At the ωB97M-V/SMD//B3LYP-D4 level, the transition state in the aqueous cleavage of the Cd-S bond of Cd(OH)(H2O)2-SH (a cluster model of CdS) by H3PO4 (3 further explicit waters, etchant at 1 mol/L, direct path with no adduct; at this point: 2 Cd-O bonds form and Cd-S breaks) shows a Cd-S Wiberg bond order (bond to the leaving group) of 0.08, an intrinsic atomic orbital (IAO) charge on the Cd center of 1.57 e and an intrinsic atomic orbital (IAO) charge of the departing sulfur of -0.78 e.
At the r2SCAN ΔSCF on r2SCAN+rVV10 geometries level, a surface Cu atom (bonded to H and 9 Cu; level with the adsorbate-free surface's top heavy atom; one of 3 alike) beside the adsorbed product of the step Me* → CH2* + H* (earlier: Me is adsorbed alone) on uncovered (111) face of copper (coverage 1.14 per nm²) (remark: the product may have lower forms) shows a Cu 2p3/2 core-level binding energy relative to E_F (calibrated against one experimental peak) of 932.68 eV, a Cu 2p3/2 binding energy shift relative to the substrate peak of -0.12 eV, a Cu 2p3/2 core-level shift excluding final-state screening, relative to the same line of the substrate of -0.18 eV and a relaxation contribution to the Cu 2p3/2 chemical shift with respect to the substrate peak of 0.06 eV.
At the HISS level, a V_N–F complex near the Al2O3/GaN(0001) interface (6.2 Å into the GaN from interface 2, the N face, (000-1), of GaN against Al2O3) (remark: one site in one model; the same calculation in HSE06 missed its lab check) shows a Fermi level position above the GaN VBM where the stable charge state changes between +2 and 0 of 3.08 eV.
According to r2SCAN ΔSCF, an O atom (bonded to 2 Zr at 2.11 to 2.18 Å and 1 W at 2.11 Å; 1.8 Å from the defect's centre; 2.0 Å into the orthorhombic Hf0.5Zr0.5O2 from the electrode's outer plane that the polarization points towards) at an O vacancy (2.1 Å into the orthorhombic Hf0.5Zr0.5O2 from the electrode's outer plane that the polarization points towards) in a stack of W(001)/Hf0.5Zr0.5O2 (orthorhombic)/W(001) + 6.0 O/nm² (remark: atoms' shifts narrowly missed their lab check; one small model of the interface; the stack has a lower, rebuilt form; the oxide's binding energies are probably too high) has a Fermi-level-referenced O 1s binding energy (calibrated with one measured line) of 530.38 eV.